Simulation summary

Formula	Space group	System	Theory	Typical distance from Ta to the nearest Ta [Å]	Typical distance from Ta to the nearest Si [Å]	Typical distance from Si to the nearest Si [Å]
TaSi2	P6_222, No. 180	Ta randomly substituted for Si, concentration 18% on the silicon sublattice, 12.2 per 100 sites overall	DFT-PBEsol	2.75	2.62	2.59